Simulation summary

According to r2SCAN, an In atom (bonded to 5 O; 3.38 Å from the defect) at an O vacancy holding two H (charge 0; as two H on metals; the missing O was bonded to 1 In and 2 Ga; nearest metals Ga at 1.6 Å, In at 2.2 Å, Ga at 2.5 Å, Zn at 2.9 Å and Ga at 3.6 Å) in amorphous InGaZnO4 of low density (5.53 g/cm³) (remark: such values missed their lab check, which had only other elements; a learned potential made the glass) has a C_Q(¹¹⁵In) of 160 MHz and an EFG asymmetry parameter η of 0.32.